Simulation summary

r²SCAN+rVV10 predicts that a surface Ta atom (bonded to 5 N, and to Cl of the adsorbate; 0.5 Å below the adsorbate-free surface's top heavy atom) beside reacted SiH3Cl (split into SiH2 (on N and Ta), H (on Ta) and Cl (on Ta)) on clean, distorted cubic TaN(100) surface (surface coverage 0.65 nm⁻²) (remark: the thin slab distorts; the surface is metastable, as it has a lower form; other products may be lower) has a shortest Ta–N bond length of 2.22 Å, a longest Ta-N bond distance of 2.33 Å and a length of the Ta-Cl bond to the adsorbed species of 2.42 Å.